Calculated properties

crystal & case & method & remark & energy relative to 0.75 perovskite CaTiO3 + 0.25 perovskite KTaO3 [meV per formula unit] \\
\hline
(K,Ta)-substituted perovskite CaTiO3 with 2 K_Ca and 2 Ta_Ti in a 8-f.u. cell & quasi-random site occupation (one cell), zero-stress geometry & r2SCAN+rVV10 & not checked against measurements; the perovskite cell's tilts and polarity may come from its cation order & 113.4 \\